Calculated properties

We ran AFQMC on ClHNa2O (space group #11) and found that its cohesive energy is 3.471 eV/atom.

When AgPd3Ta2 (space group #6) is calculated with SevenNet-0 (machine-learned potential), the volume is 16 Å³ per atom.

When SeZn (1 GPa) is calculated with DFT (r2SCAN), the lattice constant a is 5.638 Å, the density is 5.351 g/cm³, the mean distance to the nearest neighbour is 2.441 Å, the shortest distance from Se to its first shell of neighbours is 2.441 Å, the longest distance from Se to its first shell of neighbours is 2.441 Å and the change in volume is -1.466 %. As measured, SeZn (cubic, F-43m) at ambient pressure has a density of 5.26 g/cm³. As measured, SeZn (zincblende, F-43m) at ambient pressure has a = 5.674 Å.

We ran MACE-MPA-0 (machine-learned potential) on CuSi2 (space group #225) and found that its volume is 15 Å³ per atom.